* CN-covered Mo(110), 1.12 nm² cell: RPBE//rev-vdW-DF2 mean formation energy per adsorbate at 0.9 per nm², referenced to CH4(g), NH3(g) and H2(g) 1.12 eV, mean formation energy per adsorbate at 1.8 per nm², referenced to CH4(g), NH3(g) and H2(g) 1.06 eV, mean formation energy per adsorbate at 2.7 per nm², referenced to CH4(g), NH3(g) and H2(g) 1.13 eV, mean formation energy per adsorbate at 3.6 per nm², referenced to CH4(g), NH3(g) and H2(g) 1.15 eV, mean formation energy per adsorbate at 4.5 per nm², referenced to CH4(g), NH3(g) and H2(g) 1.26 eV, mean formation energy per adsorbate at 5.3 per nm², referenced to CH4(g), NH3(g) and H2(g) 1.35 eV
* amorphous In-Zn mixed oxide with a molar In-to-Zn ratio of 1:3, H atom (neighbours Zn at 1.65 Å (which has 3 O); nearest O at 2.73 and 2.78 Å) at an O vacancy holding one H (charge 0; as H on metal; the missing O was bonded to 2 In and 2 Zn; nearest metals Zn at 2.0 Å, In at 2.1 Å, In at 2.4 Å, Zn at 3.0 Å and Zn at 3.1 Å): LAK on r2SCAN geometries (remark: not checked against measurements; a learned potential made the glass; this form is never the stable one in HSE06) isotropic ¹H HFCC 100 MHz, ¹H HFCC (smallest-magnitude principal component) 97.0 MHz, principal hyperfine parameter A_ii of ¹H (second largest in magnitude) 97.0 MHz, principal value of A(¹H) with the largest magnitude 106 MHz
* a free-standing (101) film of 8 cation layers cut from polar orthorhombic (Pca21) ZrO2, polar axis c, with 3 NH3 taken up on each face per 37 Å² cell: LDA on r2SCAN+rVV10 geometries (remark: not checked against measurements) parent bulk phase energy with the monoclinic (P21/c) bulk set to zero 40.1 meV per cation
* Sc1 Zn2 [P63/mmc], r2SCAN structure: LAK + Boltzmann transport with a constant mean free path (remark: the same calculation in r2SCAN missed its lab check) ordinary Hall coefficient for B ∥ a and ω_cτ ≪ 1 at 295 K (R_H < 0 for electrons) -0.884 ×10⁻¹⁰ m³/C, low-field ordinary Hall coefficient R_H at 295 K for B ∥ c -2.21 ×10⁻¹⁰ m³/C, direction-averaged initial slope dρ_H/dB of the ordinary Hall resistivity at 295 K (negative if electron-like) -1.33 ×10⁻¹⁰ m³/C
* Si(110):H (one H per top Si atom) after 9.6 nm⁻² of the H is displaced by F, 1.25 nm² cell: r2SCAN+rVV10 n_bb,broken per simulation cell 0.0
* a-Si3N4 with an areal density of 4.3 per nm² for NH2 and 4.3 per nm² for NH, MoO2Cl2 adsorbed on a full inhibitor layer of methanesulfonic acid (bound by MeSO3H + NH2* → CH3SO3* + NH3; 3.4 per nm²), 1.16 nm² cell: transition-state theory on r2SCAN+rVV10 (remark: not checked against measurements; one patch of a glass that a learned potential made; the slab has a lower form; with estimated vibrations) Arrhenius E_des for intact molecular desorption at 400 °C 0.80 eV, base-10 logarithm of the Arrhenius A factor for non-dissociative desorption in s⁻¹ at 400 °C 17.8, log10 of the molecular desorption rate constant in s⁻¹ at 250 °C 10.0, log10 of the molecular desorption rate constant in s⁻¹ at 400 °C 11.8, log10 of the molecular desorption rate constant in s⁻¹ at 550 °C 12.9
* acid ionization of [MoO2(OH)2(H2O)] to [MoO3(OH)]⁻ and H⁺ with loss of H2O in aqueous solution: r2SCAN-D4/SMD//B3LYP-D4 with 12 explicit outer waters (remark: the same calculation in ωB97M-V/SMD missed its lab check; the method's mean absolute error on like measurements is 2.6 log units) pKa (25 °C) -2.7
* silicon carbide [P63mc], sodium interstitial at the (0001)-plane quadruple Shockley fault (4SSF) with stacking sequence (4,4), 4H polytype, Zhdanov numbers counted towards the Si face, charge +1, relative to its lowest site in the bulk on the polar fault's lower-energy side: r2SCAN (VASP) (remark: not checked against measurements; uncertain by about 0.01 eV from the potential step across the fault) E_site at d = 0.0 Å from the fault center (neighbors: 3 C, 3 Si) 0.125 eV, site energy at 2.2 Å from the fault center toward the anion face, next to 4 C 1.508 eV, site energy at 2.2 Å from the fault center toward the cation face, next to 4 Si and 6 C 1.917 eV, site energy E_site for a position adjacent to 4 C and offset 2.8 Å from the middle of the fault toward the cation-polar face 1.538 eV, site energy at 2.8 Å from the fault center toward the anion face, next to 4 Si and 6 C 1.887 eV, site energy at 4.7 Å from the fault center toward the anion face, next to 4 C 1.459 eV